[DFT-r2SCAN] intermetallic Sr3IrIn (Pmmn), iridium-193 Mössbauer spectra: Ir quadrupole splitting = 1.69 mm/s, EFG Vzz (Ir) = 9.86 ×10²¹ V/m², η of the EFG at Ir = 0.84
[DFT-r2SCAN] intermetallic V3RuIr2 (P4/mmm): magnitude of the Ir quadrupole coupling constant = 193 MHz, highest-frequency Ir NQR line = 96.5 MHz
[r²SCAN + spin-orbit coupling] Mn2CrAl (P4/mmm): μ_orb of Mn (spins ∥ c) = 0.012 μB, μ_orb of Cr (spins ∥ c) = -0.017 μB, orbital magnetic moment of manganese with spins along the a axis = 0.012 μB, orbital magnetic moment of chromium with spins along the a axis = -0.015 μB
[r²SCAN+rVV10] P4/mmm Sr2Nb5O9(001) on Pn-3m Cu2O(110) (remark: this method failed a lab check: work of separation): work of separation per unit area = 1.51 J/m2
[r²SCAN + spin-orbit coupling] CdIn4As4Se (R3m) (remark: The undoped crystal's own electrons and holes change the coefficient by 10 μV/K or more up to 10¹⁸ per cm³ at 300 K, up to 10¹⁹ at 600 K and up to 10²⁰ at 900 K, and the second set's often at heavier doping and lower temperature too. Those values, of which some even have their sign reversed, hang on the gap, and on giving electrons and holes the same relaxation time. r2SCAN usually makes a gap too narrow. HSE06 gives these bands a gap of 0.35 eV): intrinsic σ/τ along the a axis at room temperature = 0.20 ×10¹⁸ per Ω m s
[r²SCAN+rVV10 with HSE06 band edges] Bi2Te3/phosphorene vdW heterojunction: CBM of Bi2Te3 relative to phosphorene = -1.311 eV
[MS2] Heusler Rh2CuSn (Fm-3m): unit cell dimension a = 6.128 Å; vs measured: a = 6.146 Å (Heusler)
[DFT-r2SCAN] intermetallic Ba4PtAg (P4/mmm): EFG Vzz (Ag) = 0.27 ×10²¹ V/m²
[r²SCAN + spin-orbit coupling] barium vanadium nitride (Ba4VN4) (P-1), holes (remark: The undoped crystal's own electrons and holes change the coefficient by 10 μV/K or more up to 10¹⁹ per cm³ at 300 K, up to 10²⁰ at 600 K and up to 10²⁰ at 900 K, and the second set's often at heavier doping and lower temperature too. Those values, of which some even have their sign reversed, hang on the gap, and on giving electrons and holes the same relaxation time. r2SCAN usually makes a gap too narrow. HSE06 gives these bands a gap of 0.36 eV): S (900 K, doping 1e+18 cm⁻³) = -11 μV/K, S (900 K, doping 1e+19 cm⁻³) = -5 μV/K
[r²SCAN+U] Eu2AlH7 (C2/c): Curie temp. = 17 K, magnetic transition temperature (MFA) = 24 K, Curie-Weiss temperature θCW = 23 K, magnon band width = 3.0 meV, magnon stiffness constant D = 5.3 meV Å², exchange stiffness constant = 0.27 pJ/m
[r²SCAN + spin-orbit coupling] intermetallic Fe2Pt (Immm): magnetic anisotropy constant K = 1.68 MJ/m³, MCA energy = 0.21 meV per magnetic atom, magnetic anisotropy field HK = 2.3 T, κ (magnetic hardness) = 0.78, theoretical (BH)_max = 698 kJ/m³
[r²SCAN + spin-orbit coupling] intermetallic Fe2CuAl2 (R-3m): magnetic anisotropy constant K = -0.012 MJ/m³, MCA energy = -0.0024 meV per magnetic atom
[DFT-r2SCAN] VWCr2 (P4/mmm): shear modulus μ = 86.1 GPa, Young modulus = 225 GPa, universal anisotropy = 0.79
[r²SCAN+rVV10] ordered Mg0.5Hg0.5Se (Cm): magnitude of the Hg quadrupole coupling constant = 425 MHz, highest-frequency Hg NQR line = 216 MHz
[r²SCAN + spin-orbit coupling] intermetallic CrRh6Ga (P4/mmm): μ_orb of Cr (spins ∥ c) = 0.025 μB, orbital magnetic moment of chromium with spins along the a axis = 0.014 μB
[r²SCAN+rVV10] K8Br4Cl3 (C2/m): E_f = -1.94 eV atom⁻¹